Computed values

Within transition-state theory on rev-vdW-DF2//r²SCAN+rVV10, dicarbonyl(cyclopentadienyl)cobalt adsorbed on amorphous Si₃N₄, surface groups: 4.3 NH₂/nm² + 4.3 NH/nm² (supercell area of 1.16 nm²) (remark: not checked against measurements; one patch of a glass that a learned potential made; the slab has a lower form) is found to have an Arrhenius activation energy for molecular desorption (250 °C) of 0.53 eV, a log10 of the rate coefficient for molecular desorption in s⁻¹ at 150 °C of 10.7, a log10 of the rate coefficient for molecular desorption in s⁻¹ at 250 °C of 11.9 and a log10 of the rate coefficient for molecular desorption in s⁻¹ at 350 °C of 12.7.

Within transition-state theory on HSE06-D3(BJ)//r²SCAN+rVV10, bis(ethylcyclopentadienyl)ruthenium adsorbed on a full inhibitor layer of bis(dimethylamino)dimethylsilane (bound by SiMe2(NMe2)2 + H* → SiC4H12N* + C2H7N; 2.1 per nm²) on amorphous SiO₂ film surface with an areal OH density of 4.1/nm² (supercell area of 1.45 nm²) (remark: not checked against measurements; one patch of a glass that a learned potential made; the slab has a lower form; with estimated vibrations) is found to have an Arrhenius activation energy for molecular desorption (250 °C) of 0.75 eV, a log10 of the rate coefficient for molecular desorption in s⁻¹ at 150 °C of 9.3, a log10 of the rate coefficient for molecular desorption in s⁻¹ at 250 °C of 11.1 and a log10 of the rate coefficient for molecular desorption in s⁻¹ at 350 °C of 12.2.

Mo(CO)6 adsorbed on a full inhibitor layer of 1,3-dimethylimidazol-2-ylidene (bound by IMe → IMe*; 0.9 per nm²) on amorphous Al2O3 with 7.2 OH per nm² (1.11 nm² cell) was studied in transition-state theory on r²SCAN+rVV10 (remark: not checked against measurements; one patch of a glass that a learned potential made; the slab has a lower form; with estimated vibrations), where its Arrhenius activation energy for molecular desorption (250 °C) equals 0.75 eV, its log10(ν_des / s⁻¹) for desorption of the intact molecule at 250 °C equals 16.4, its log10 of the rate coefficient for molecular desorption in s⁻¹ at 150 °C equals 7.4, its log10 of the rate coefficient for molecular desorption in s⁻¹ at 250 °C equals 9.2 and its log10 of the rate coefficient for molecular desorption in s⁻¹ at 350 °C equals 10.3.

Tricarbonyl(trimethylenemethane)ruthenium adsorbed on a full inhibitor layer of N,N-dimethylaniline (bound by PhNMe2 → C8H10N* + ½ H2; 1.9 per nm²) on clean (0001) facet of Ru (supercell area of 1.57 nm²) was studied in transition-state theory on r²SCAN+rVV10 (remark: not checked against measurements; with estimated vibrations), where its Arrhenius activation energy for molecular desorption (250 °C) equals 0.50 eV, its log10(ν_des / s⁻¹) for desorption of the intact molecule at 250 °C equals 17.6, its log10 of the rate coefficient for molecular desorption in s⁻¹ at 150 °C equals 11.6 and its log10 of the rate coefficient for molecular desorption in s⁻¹ at 250 °C equals 12.8.

Tetrakis(dimethylamido)hafnium adsorbed on a full inhibitor layer of methanethiol (bound by MeSH → CH3S* + ½ H2; 8.1 per nm²), less one molecule per cell, on clean (110) facet of W (supercell area of 1.48 nm²) was studied in transition-state theory on optB88-vdW//r²SCAN+rVV10 (remark: not checked against measurements; the reference layer relaxed to a lower form; with estimated vibrations), where its Arrhenius activation energy for molecular desorption (250 °C) equals 0.86 eV, its log10 of the rate coefficient for molecular desorption in s⁻¹ at 150 °C equals 8.8, its log10 of the rate coefficient for molecular desorption in s⁻¹ at 250 °C equals 10.8 and its log10 of the rate coefficient for molecular desorption in s⁻¹ at 350 °C equals 12.1.

(cyclopentadienyl)tris(dimethylamido)hafnium adsorbed on a full inhibitor layer of butanethiol (bound by BuSH + OH* → C4H9S* + H2O; 3.3 per nm²) on amorphous HfO2 with 6.7 OH per nm² (1.19 nm² cell) was studied in transition-state theory on r²SCAN+rVV10 (remark: not checked against measurements; one patch of a glass that a learned potential made; with estimated vibrations), where its Arrhenius activation energy for molecular desorption (250 °C) equals 0.73 eV, its log10(ν_des / s⁻¹) for desorption of the intact molecule at 250 °C equals 19.1, its log10 of the rate coefficient for molecular desorption in s⁻¹ at 150 °C equals 10.4 and its log10 of the rate coefficient for molecular desorption in s⁻¹ at 250 °C equals 12.1.

MoO2Br2 adsorbed on Cu2O(100) with 5.6 bridging OH per nm² (a model of copper's native oxide) (1.43 nm² cell) was studied in transition-state theory on HSE06-D3(BJ)//r²SCAN+rVV10 (remark: not checked against measurements; an electron probably moves on adsorption), where its Arrhenius activation energy for molecular desorption (250 °C) equals 1.28 eV, its log10 of the rate coefficient for molecular desorption in s⁻¹ at 150 °C equals 2.5, its log10 of the rate coefficient for molecular desorption in s⁻¹ at 250 °C equals 5.4, its log10 of the rate coefficient for molecular desorption in s⁻¹ at 350 °C equals 7.4 and its log10 of the rate coefficient for molecular desorption in s⁻¹ at 450 °C equals 8.7.

Within transition-state theory on rev-vdW-DF2//r²SCAN+rVV10, pentanenitrile adsorbed on bare Mo(110) (1.12 nm² cell) (remark: this method missed its lab check on desorption) is found to have an Arrhenius activation energy for molecular desorption (250 °C) of 3.42 eV, a log10 of the rate coefficient for molecular desorption in s⁻¹ at 150 °C of -22.0, a log10 of the rate coefficient for molecular desorption in s⁻¹ at 250 °C of -14.2, a log10 of the rate coefficient for molecular desorption in s⁻¹ at 350 °C of -8.9 and a log10 of the rate coefficient for molecular desorption in s⁻¹ at 450 °C of -5.1.